DFT results

| Formula | Case | Theory | Remark | Result |
|---|---|---|---|---|
| amorphous InGaZnO4 (cooled at 270 K/ps) | O atom (bonded to 1 In, 1 Ga and 1 Zn at 1.83 to 2.18 Å), defect-free, quenched sample 7 | r2SCAN with semicore states | such values missed their lab check; a learned potential made the glass | quadrupole coupling C_Q of ¹⁷O -3.67 MHz |
| amorphous multicomponent oxide with In, Ga and Zn cations in a mole ratio of 2:1:1 | O atom (bonded to 2 In and 1 Ga; 3.63 Å from the defect) at an O vacancy holding one H (charge -1; as H on metal; the missing O was bonded to 1 In, 1 Ga and 1 Zn; nearest metals In at 2.2 Å, In at 2.6 Å, Ga at 3.3 Å, Zn at 3.6 Å and Ga at 3.8 Å) | HSE06 on r2SCAN geometries | such values missed their lab check; a learned potential made the glass; it may ionize in a larger cell; metals trap two of the electrons, and in HSE06 such forms are almost never as stable as charge +1; includes a lasting rearrangement of the glass | quadrupole coupling C_Q of ¹⁷O 4.53 MHz |
| amorphous InZnO_x (In/Zn = 1/3) | O atom (bonded to 4 Zn at 1.94 to 2.17 Å), defect-free, quenched sample 3 | HSE06 on r2SCAN geometries | such values missed their lab check; a learned potential made the glass | quadrupole coupling C_Q of ¹⁷O 2.65 MHz |
| a-In₂O₃ | O atom (bonded to 4 In; 2.87 Å from the defect) at interstitial H (charge -1; as H on metal; nearest metals In at 1.8 Å, In at 2.0 Å, In at 2.8 Å, In at 3.2 Å and In at 3.3 Å) | HSE06 on r2SCAN geometries | such values missed their lab check; a learned potential made the glass; usually not the lowest form at this charge | quadrupole coupling C_Q of ¹⁷O -2.07 MHz |
| amorphous In-Ga-Zn oxide (In:Ga:Zn = 2:2:1) | O atom (bonded to 2 In and 1 Zn; 2.28 Å from the defect) at interstitial H (charge -1; as a hydroxyl; nearest metals Ga at 2.3 Å, In at 2.4 Å, In at 2.4 Å, Zn at 2.5 Å and Ga at 2.5 Å) | r2SCAN | such values missed their lab check; a learned potential made the glass; it may ionize in a larger cell; metals trap two of the electrons, and in HSE06 such forms are almost never as stable as charge +1 | quadrupole coupling C_Q of ¹⁷O 5.07 MHz; field-gradient asymmetry η 0.88 |